Computed values

TiMnPdCd (No. 47) by PET-OMat-S (machine-learned potential) (remark: doubtful: the cell and its end members may not have kept one structure) → energy of mixing from TiMn2Cd and TiPd2Cd in the P4/mmm structure 3.876 meV/atom